DFT results

Experimentally, PdF2 (phase not stated) has a formation enthalpy of -112 kcal/mol (298 K). We ran RPA@r²SCAN on cubic palladium(II) fluoride (PdF₂) [Fm-3m, cubic] and found that its formation enthalpy is -0.85 eV/atom. We ran HSE06 on monoclinic ordered Ge₁.₂₅Si₁.₇₅C [Pm, monoclinic] (remark: doubtful: it includes the strain energy of another functional's geometry) and found that its formation enthalpy is 0.35 eV/atom. When monoclinic La₂W₂C₃ [C2/m, monoclinic] is calculated with SevenNet-l3i5 (machine-learned potential), the formation enthalpy is -0.26 eV/atom. We ran SevenNet-l3i5 (machine-learned potential) on rhombohedral GdAgAl₄Ge₂ [R-3m, rhombohedral] and found that its formation enthalpy is -0.31 eV/atom. When monoclinic Zr₄HfAlN₆ [C2/m, monoclinic] is calculated with vdW-DF-C09 (remark: doubtful: it includes the strain energy of another functional's geometry), the formation enthalpy is -1.72 eV/atom. When trigonal Mg₄Zn₄Se₇Te [P3m1, trigonal] is calculated with r²SCAN, the formation enthalpy is -1.07 eV/atom. We ran PET-OMat-S (machine-learned potential) on orthorhombic YCuAlGa [Cmc2₁, orthorhombic] and found that its formation enthalpy is -0.49 eV/atom. When monoclinic Cd₃Sn₃S₄Se₂ [C2/m, monoclinic] is calculated with PBEsol+D3, the formation enthalpy is -0.66 eV/atom. We ran MS1 on rhombohedral MgIrZn₂O₆ [R3, rhombohedral] (remark: doubtful: it includes the strain energy of another functional's geometry) and found that its formation enthalpy is -1.31 eV/atom. We ran rMS-RPBEl on hexagonal vanadium digermanide (VGe₂) [P6₂22, hexagonal] (remark: doubtful: it includes the strain energy of another functional's geometry) and found that its formation enthalpy is -0.25 eV/atom. We ran PET-MAD-S 1.6+D3(BJ) (machine-learned potential) on monoclinic ordered Ge₁.₅Si₁.₅N₄ [C2, monoclinic] and found that its formation enthalpy is -0.73 eV/atom. When tetragonal La₂BiAlO₆ [I4/m, tetragonal] is calculated with PBEsol, the formation enthalpy is -2.73 eV/atom.